Within HSE06, the (100) surface of TiCoGe2 (P4/nmm) (3.7 Å film) is found to have a calculated bandgap energy of 0.00 eV.
A neutral Al-on-As antisite (site 2 of 2) in Al7As4Sb3 (Imm2) (28-atom cell, from the pure elements) was studied in MACE-MPA-0 (machine-learned potential), where its formation enthalpy equals 2.34 eV.
Within PBEsol, the V_Te^{×} defect in tetragonal UGeTe (I4/mmm, no. 139) (30 atoms per supercell, pure elements as reference) is found to have a formation enthalpy of 3.36 eV.
The (010) face of orthorhombic Cr4Ni (Fmmm, no. 69) (7.7 Å thick) was studied in CHGNet 0.3.0 (machine-learned potential), where its surface energy γ equals 2.15 J/m².
tetragonal Ni6AgBi (P4/mmm, no. 123) was studied in PBEsol+DMFT, where its largest persistent d-electron local moment in the paramagnet equals 0.240 μ_B, its max. instantaneous d moment equals 0.998 μ_B and its quasiparticle mass enhancement equals 2.059.
V3Rh2 (Fmmm) was studied in MS-PBEl, where its N(E) within ~0.4 eV of EF equals 1.062 states/eV per atom.
Within HSE06, Zn5Se4Te (Imm2) is found to have a calculated widest band gap in the vicinity of the Fermi level of 1.950 eV and a calculated electronic gap between occupied and empty levels of 1.950 eV.
Zr6CoIn2 (P-62m) was studied in r²SCAN, where its formation energy per atom equals -0.31 eV atom⁻¹.